DFT results

At the DFT (r2SCAN) level, HfSc2Pt2Ag3 (Amm2) shows a calculated E_gap of 0.00 eV.